Calculated properties

Task: estimate the GGA-PBE result for antimonic oxide [I4/mmm] (at the lattice parameters of Ta₂O₅).
Answer: average distance from each atom to its closest neighbor 1.931 Å and ⟨d⟩ from the Sb site to its 5 NNs 1.932 Å